[HSE06] ScTiCu4GaAl (P4/mmm), Pb substituting for Al, 1 in 4: density of states within about 0.4 eV of the Fermi level = 0.239 states/eV per atom
[mBEEF] IrPtNi2Al4 (C2/m): density of states within about 0.4 eV of the Fermi level = 0.435 states/eV per atom
[LDA] tetragonal Ta₂NbGa₂ (P4/mbm), W-on-Ta substitution (W_Ta), 1 in 12: density of states within about 0.4 eV of the Fermi level = 0.372 states/eV per atom
[PBEsol] monoclinic Sc₃Pd₂Ge₄ (C2/m), neutral H at an interstitial site (Hᵢ), 27-atom cell: density of states within about 0.4 eV of the Fermi level = 0.382 states/eV per atom
[AM05] Ti4C3O (R-3m): density of states within about 0.4 eV of the Fermi level = 0.400 states/eV per atom
[HISS] tetragonal VWCr₂ (P4/mmm), Ta-on-W substitution (Ta_W), 1 in 8: density of states within about 0.4 eV of the Fermi level = 0.502 states/eV per atom
[HISS] tetragonal Mg₂WPd₉ (P4/mmm), Zn-on-Mg substitution (Zn_Mg), 1 in 8: density of states within about 0.4 eV of the Fermi level = 0.334 states/eV per atom
[TM] MgPd5Bi (P4/mmm): density of states within about 0.4 eV of the Fermi level = 0.496 states/eV per atom
[HSEsol] cubic WMn₄Al (F4̄3m): density of states within about 0.4 eV of the Fermi level = 0.443 states/eV per atom, spin polarisation near the Fermi level = -8.26 %, largest spin moment on one atom = 1.920 μB
[PBEsol] trigonal Ta₄Al₂CN (P3̄m1), O-on-N substitution (O_N), 1 in 4: density of states within about 0.4 eV of the Fermi level = 0.352 states/eV per atom
[r²SCAN] Zr3PdCu2Al3 (P-62m), Zn substituting for Cu, 1 in 12: density of states within about 0.4 eV of the Fermi level = 0.477 states/eV per atom
[PBEsol] C15 ZrCo₂, neutral vacant Zr site (Va_Zr), 24-atom cell: density of states within about 0.4 eV of the Fermi level = 1.349 states/eV per atom
[HSE12s] NaCl-type hafnium monocarbide, Au-on-Hf substitution (Au_Hf), 1 in 16: density of states within about 0.4 eV of the Fermi level = 0.132 states/eV per atom
[r²SCAN+D3(BJ)-ATM+SOC] monoclinic Cu₂Ag₄Au₂Al (Cm): density of states within about 0.4 eV of the Fermi level = 0.283 states/eV per atom
[r²SCAN] KNa2CrO4 (I-42m) (remark: doubtful): density of states within about 0.4 eV of the Fermi level = 0.242 states/eV per atom
[r²SCAN+D3(BJ)-ATM] tetragonal Ba₂ScSnO₆ (P4/mmm): density of states within about 0.4 eV of the Fermi level = 0.718 states/eV per atom
[r²SCAN+SOC] fluorite-type platinum dialuminide, Sb-on-Al substitution (Sb_Al), 1 in 16: density of states within about 0.4 eV of the Fermi level = 0.368 states/eV per atom
[HSE06] hexagonal SrPt₃Si₂ (P6/mmm): density of states within about 0.4 eV of the Fermi level = 0.415 states/eV per atom
[PBEsol] InGa3Se4 (Pm-3m): density of states within about 0.4 eV of the Fermi level = 0.366 states/eV per atom, highest zone-centre vibration of the computed cell = 178.2 cm⁻¹
[r²SCAN+rVV10] orthorhombic Ti₃Rh₂NiGaAl₂ (Amm2): density of states within about 0.4 eV of the Fermi level = 0.467 states/eV per atom
[r²SCAN] tetragonal MgLa₂Y (P4mm), Ta-on-Y substitution (Ta_Y), 1 in 8 (remark: doubtful: the cells may differ in a second way, such as a distortion that only some of them made, so their differences needn't come from the stated change): density of states within about 0.4 eV of the Fermi level = 1.143 states/eV per atom
[HSE06] tetragonal ScHfSb (P4/nmm), Sn-on-Sb substitution (Sn_Sb), 1 in 8: density of states within about 0.4 eV of the Fermi level = 0.573 states/eV per atom
[PBEsol] trigonal Ga₄NP₂Sb (P3m1): density of states within about 0.4 eV of the Fermi level = 0.133 states/eV per atom
[r²SCAN] monoclinic ordered Sn₀.₅Si₀.₁Ge₀.₄ (Cm): density of states within about 0.4 eV of the Fermi level = 0.074 states/eV per atom, energy of mixing from SnGe and SnSi in the Cm structure = 3.160 meV/atom